First-principles data

We ran r2SCAN, from the Fermi surface on Ni2RuBe2 (I4/mmm) and found that its mean plasma frequency is 6.26 eV.

We ran r²SCAN on HfAl5 (Cmmm) and found that its net spin moment is 0.0 μB/atom.

When hexagonal Ge2Sb2TeSe4 (P-3m1) is calculated with r2SCAN+D4, the calculated Kane parameter Ep for the transition across the lowest direct bandgap is 1.58 eV and the calculated blueshift of the optical absorption onset from the electronic band gap is 0.18 eV.

We ran HSE on monoclinic La2SiO4I2 (P2_1/c) and found that its calculated E_gap is 4.6 eV.

We ran r2SCAN+rVV10 on tetragonal LaH (P4_2/mmc) and found that its cell volume per atom is 21 A^3/atom.

We ran derived from perturbation theory for the dielectric response (r2SCAN) on YBr4O(ClO2) (Pc) and found that its Δn (in-plane) is 0.628.

When silicane (SiH) is calculated with r²SCAN, the calculated E_gap is 2.3 eV.

When tetragonal NaRbO (P4/nmm) is calculated with r2SCAN+rVV10, the calculated minimum direct energy gap is 3.10 eV.